crystal & symmetry & system & method & remark & ⁹¹Zr isotropic hyperfine coupling constant [MHz] \\
\hline
monoclinic ZrO2 & P21/c & C on O's site next to Si on Zr's site, charge +3, spin 1/2, on the O site with 3 Zr at a mean 2.09 Å, about C1 symmetry, nucleus: Zr with 6 O at 2.02 to 2.26 Å and 1 C at 2.73 Å, 2.73 Å from the atom with the most spin & r²SCAN on HSE06 geometries & the isotropic part is numerically unsure by about 3 MHz; the isotropic part lacks core polarization; in a test radical the isotropic part was over 25% off the all-electron value & 14.3 \\